Calculated properties

Formula  Functional  Shortest interatomic distance to Pd at the top of the lowest hopping barrier [Å]  Δz from the clean surface's topmost atom, at the saddle point of the hop with the lowest activation energy [Å]  Atoms-in-molecules (AIM) charge at the saddle point of the minimum-barrier hop [e]  Magnitude of the Hirshfeld atomic spin population N↑ − N↓ of the adatom at the easiest hop's saddle point [μB]
In monomer on Pd(100)  DFT-PBEsol  2.58  2.16  0.53  0.00